Task: estimate the HSE06 result for Nb3SICl6 (space group P3m1).
Answer: calculated E_g 1.68 eV

Q: What does r²SCAN give for Rh2La3 (space group R-3c)?
A: The resistivity × MFP, worst axis is 36.1 ×10⁻¹⁶ Ω m².

Q: What does r²SCAN+rVV10 give for C5H12F5N2P (space group Cc)?
A: The average electron effective mass is 5.60 m_e.

Q: What does r²SCAN give for Ba3Au3Zn2 (space group Cmcm)?
A: The barium 5d density of states at the Fermi energy per eV per barium atom is 0.95, the gold 5d density of states at the Fermi energy per eV per gold atom is 0.047 and the zinc 3d density of states at the Fermi energy per eV per zinc atom is 0.005.

Task: estimate the HSE06 result for GaAuBa2Te5 (space group Cmc2_1).
Answer: calculated energy gap including spin-orbit interaction 0.00 eV

Task: estimate the r²SCAN result for AlPd9La2 (space group Cmmm).
Answer: ΔE_f -0.75 eV/atom

Q: What does r²SCAN+rVV10 give for C8H14N4O (space group P-1)?
A: The elastic stiffness constant C24 is 3.2 GPa, the elastic stiffness constant C25 is -4.0 GPa, the elastic stiffness constant C26 is -8.2 GPa, the elastic stiffness constant C34 is 0.0 GPa, the elastic stiffness constant C35 is 2.3 GPa and the elastic stiffness constant C36 is 2.0 GPa.

Q: What does r²SCAN give for GaPd14Mn (space group P4/mmm)?
A: The mean net atomic charge of Mn from Bader analysis is 0.98 e, the mean net atomic charge of Pd from Bader analysis is -0.12 e and the mean net atomic charge of Ga from Bader analysis is 0.73 e.

Task: estimate the r²SCAN result for IrAsSe (space group P2_13).
Answer: bulk modulus B_0 168 GPa

Q: What does r²SCAN+rVV10 give for BiCl (space group C2/m)?
A: The volume per atom is 31.2 Å^3/atom.

Q: What does r²SCAN give for SnAu6La2 (space group P-3m1)?
A: The rigidity modulus is 18.8 GPa, the E-modulus is 52.8 GPa, the ν is 0.41, the D_calc is 12.9 g cm⁻³, the bulk modulus −V(∂P/∂V) is 93.8 GPa and the universal anisotropy index A^U is 3.4.

Q: What does r²SCAN+rVV10 give for Ba2PdP (space group P21/m)?
A: The imaginary part of the interband dielectric function at 0.5 eV is 14, the imaginary part of the interband dielectric function at 0.75 eV is 12, the imaginary part of the interband dielectric function at 1 eV is 8.6, the imaginary part of the interband dielectric function at 1.25 eV is 7.0, the imaginary part of the interband dielectric function at 1.5 eV is 7.4 and the imaginary part of the interband dielectric function at 2 eV is 11.

Task: estimate the r²SCAN+rVV10 result for KLaGa2I6 (space group R3).
Answer: absolute value of eQV_zz/h at the lanthanum nucleus 0.998 MHz and highest ν_NQR(La) 0.214 MHz

Task: estimate the r²SCAN+U result for V3O5 (space group P-1).
Answer: m_e* at 2° from [110] 3.4 m_e, m_e* at 9° from [1−1−1] 4.1 m_e and m_e* at 6° from [101] 8.8 m_e

Task: estimate the r²SCAN result for PtNi2Ta (space group I-4m2).
Answer: rigidity modulus 103 GPa, E-modulus 272 GPa, ν 0.32, D_calc 15.4 g cm⁻³, bulk modulus −V(∂P/∂V) 259 GPa and universal anisotropy index A^U 0.79

Q: What does r²SCAN give for TlPtFr (space group C2/m)?
A: The V_zz(Fr) is -11.5 ×10²¹ V/m², the Fr-site field-gradient asymmetry parameter is 0.33, the V_zz(Tl) is 16.6 ×10²¹ V/m² and the Tl-site field-gradient asymmetry parameter is 0.48.